Computed values

Q: What does DFT-r2SCAN give for Ga substituting for Ge in alpha-cristobalite GeO2 (P41212) (12.5% Ga)?
A: The theoretical widest gap near the Fermi level is 3.831 eV and the theoretical gap between filled and empty levels is 0.035 eV.
When undoped GeO2 (rutile, P42/mnm) is measured, the band gap is 4.68 eV.